DFT (PBE) run on TiN (B1) at N richness 0.4 finished: mean work function = 2.89 eV, spread of the work function = 0 meV, mean surface stress = 3.98 N/m
HSE06 hybrid DFT run on AuBa₂O₂I [C2/m] finished: calculated least direct gap = 3.66 eV
DFT (PBE) run on AuPd₂Hf [I4/mmm] finished: volume = 16.9 Å³ per atom
r2SCAN meta-GGA run on PbRbF₃ [Pnma] finished: net moment = 0.00 μB per atom
DFT (PBE) run on Be₂PtIr [Fm3̄m] finished: energy of formation = -0.70 eV per atom
r2SCAN+rVV10 run on Al₂Ni₃Th [Cmmm] finished: volume = 15.3 Å³ per atom
r2SCAN+rVV10 run on Th2Al2C3 [Pnnm] finished: energy of formation = -0.47 eV per atom
r2SCAN meta-GGA run on Si: silicon with 2 O and 1 Si added, structure 7d0e8b finished: energy from the start = -0.90 eV
r2SCAN meta-GGA run on Cu₂YRbSb₂ [P3̄m1] finished: net moment = 0.00 μB per atom
r2SCAN meta-GGA run on BaPt3 [R-3m], (10-17) surface finished: surface energy = 1.06 J/m²
HSE (25% exact exchange, 33% in cubic BN) defect energies in mass action run on BAs containing 10^18.78 Be atoms/cm³, grown at 900 °C and anion richness 0.2 (0 = anion-poor, 1 = anion-rich) (remark: an upper limit) finished: log10 of the compensating charge per cm³ = 12
r2SCAN meta-GGA run on IrCs₃F₆ [P1̄] finished: energy of formation = -2.51 eV per atom
rev-vdW-DF2 run on anti-K2NiF4-type K₄OBr₂ finished: calculated least direct gap = 0.84 eV
r2SCAN meta-GGA run on AlCaSi [P6₃/mmc] finished: density = 2.36 g/cm³, energy above competing phases = 18 meV/atom, cohesive energy = 3.88 eV/atom, states at Fermi level = 0.34 per eV per atom
RPBE run on Au₃Zr [Pmmn], (001) surface finished: adsorption energy of C by RPBE = 2.77 eV, adsorption energy of CO by RPBE = -1.00 eV, adsorption energy of C less that of CO by RPBE = 3.77 eV
r2SCAN meta-GGA run on HfTlTe₂ [P3m1] finished: density = 7.94 g/cm³, energy above competing phases = 68 meV/atom, cohesive energy = 3.92 eV/atom, states at Fermi level = 0.62 per eV per atom